At the DFT-r2SCAN level, BaIn$_{6}$Ga$_{2}$ in #123 shows an imaginary part of the interband dielectric function at 3 eV of 11 and an imaginary part of the interband dielectric function at 5 eV of 2.1.
According to DFT-r2SCAN, La2MgIr2 in P4/mbm has an imaginary part of the interband dielectric function at 0.5 eV of 69, an imaginary part of the interband dielectric function at 0.75 eV of 39, an imaginary part of the interband dielectric function at 1 eV of 31, an imaginary part of the interband dielectric function at 1.25 eV of 34, an imaginary part of the interband dielectric function at 1.5 eV of 32 and an imaginary part of the interband dielectric function at 2 eV of 27.
According to DFT-r2SCAN, La$_{2}$RhGa$_{8}$ in #123 has an imaginary part of the interband dielectric function at 3 eV of 10 and an imaginary part of the interband dielectric function at 5 eV of 8.2.
At the r²SCAN+rVV10 level, BaPtAuBi2 in P21/m shows an imaginary part of the interband dielectric function at 3 eV of 12 and an imaginary part of the interband dielectric function at 5 eV of 8.0.
According to DFT-r2SCAN, Y$_{3}$Rh$_{9}$Zn$_{3}$Si$_{2}$ in #189 has an imaginary part of the interband dielectric function at 0.5 eV of 108, an imaginary part of the interband dielectric function at 0.75 eV of 52, an imaginary part of the interband dielectric function at 1 eV of 34, an imaginary part of the interband dielectric function at 1.25 eV of 28, an imaginary part of the interband dielectric function at 1.5 eV of 19 and an imaginary part of the interband dielectric function at 2 eV of 21.
At the DFT-r2SCAN level, LaMg$_{4}$Cu$_{2}$ in #136 shows an imaginary part of the interband dielectric function at 0.5 eV of 97, an imaginary part of the interband dielectric function at 0.75 eV of 72, an imaginary part of the interband dielectric function at 1 eV of 46, an imaginary part of the interband dielectric function at 1.25 eV of 33, an imaginary part of the interband dielectric function at 1.5 eV of 29 and an imaginary part of the interband dielectric function at 2 eV of 22.
At the r²SCAN+rVV10 level, La3ScO in Pm-3m shows an imaginary part of the interband dielectric function at 0.5 eV of 59, an imaginary part of the interband dielectric function at 0.75 eV of 46, an imaginary part of the interband dielectric function at 1 eV of 37, an imaginary part of the interband dielectric function at 1.25 eV of 34, an imaginary part of the interband dielectric function at 1.5 eV of 27 and an imaginary part of the interband dielectric function at 2 eV of 19.
According to DFT-r2SCAN, Lu$_{2}$PtSi in #38 has an imaginary part of the interband dielectric function at 3 eV of 9.1 and an imaginary part of the interband dielectric function at 5 eV of 8.2.
According to DFT-r2SCAN, Y$_{3}$CuGa$_{3}$ in #12 has an imaginary part of the interband dielectric function at 0.5 eV of 48, an imaginary part of the interband dielectric function at 0.75 eV of 43, an imaginary part of the interband dielectric function at 1 eV of 38, an imaginary part of the interband dielectric function at 1.25 eV of 29, an imaginary part of the interband dielectric function at 1.5 eV of 21 and an imaginary part of the interband dielectric function at 2 eV of 14.
At the DFT-r2SCAN level, Y$_{3}$Mg$_{3}$CuAgAu in #174 shows an imaginary part of the interband dielectric function at 0.5 eV of 99, an imaginary part of the interband dielectric function at 0.75 eV of 51, an imaginary part of the interband dielectric function at 1 eV of 28, an imaginary part of the interband dielectric function at 1.25 eV of 23, an imaginary part of the interband dielectric function at 1.5 eV of 22 and an imaginary part of the interband dielectric function at 2 eV of 16.
At the DFT-r2SCAN level, Sc4AuGa3 in P4/mmm shows an imaginary part of the interband dielectric function at 3 eV of 13 and an imaginary part of the interband dielectric function at 5 eV of 8.8.
According to DFT-r2SCAN, Hf$_{2}$Be$_{2}$Tl in #65 has an imaginary part of the interband dielectric function at 0.5 eV of 34, an imaginary part of the interband dielectric function at 0.75 eV of 34, an imaginary part of the interband dielectric function at 1 eV of 27, an imaginary part of the interband dielectric function at 1.25 eV of 20, an imaginary part of the interband dielectric function at 1.5 eV of 21 and an imaginary part of the interband dielectric function at 2 eV of 17.